DFT results

Task: estimate the r²SCAN+rVV10 result for a surface Mo atom (bonded to 10 Mo, and to O and Cl of the adsorbate; 0.2 Å above the adsorbate-free surface's top heavy atom) beside intact adsorbed MoO2Cl2 on clean Mo(110) surface (coverage 0.89 per nm²) (remark: partly dissociated, with a bond stretched by over 18%; at best metastable, as a reacted form is lower).
Answer: minimum bond distance r_min(Mo–Mo) 2.67 Å, longest Mo-Mo bond distance 3.22 Å, r(Mo_surf–O_ads) 2.19 Å and r(Mo_surf–Cl_ads) 2.52 Å

Task: estimate the ωB97X-D3(BJ) result for gaseous W(NtBu)2⁻ (doublet, anion of: bis(tert-butylimido)tungsten).
Answer: Hirshfeld charge of the tungsten atom -0.05 e, Hirshfeld charge on each tert-butylimido ligand -0.48 e, Hirshfeld spin population on the W atom 0.95 and Hirshfeld spin population on each tert-butylimido ligand 0.02